Simulation summary

RPBE gives atomic N adsorbed on TiN(111), with a full layer of NH in the places of the next N (coverage 1.08 per nm²) (remark: not checked against measurements; an idealized termination; a bond of the surface opens) an adsorption energy (negative if bound) of -3.35 eV and a binding energy relative to ½ N2 (negative = more stable than ½ N2) of 1.71 eV. rev-vdW-DF2//r2SCAN+rVV10 gives Ru(EtCp)2 adsorbed on hydroxylated anatase TiO2(001), with 4.7 terminal OH per nm² (coverage 0.78 per nm², intact) (remark: not checked against measurements; the real surface's reconstruction is left out) an adsorption energy (negative if bound) of -0.90 eV.